Simulation summary

We ran HSE06 hybrid DFT on Al_Si-V_N in β-silicon nitride (N site surrounded by 3 Si atoms averaging 1.73 Å away, m_tot(q = +2) = 0 μB, m_tot(q = +1) = 1 μB) (remark: one charge is never the lowest (negative U); such values missed their lab check) and found that its emission width at 0 K (electron capture at charge +2) is 0.62 eV.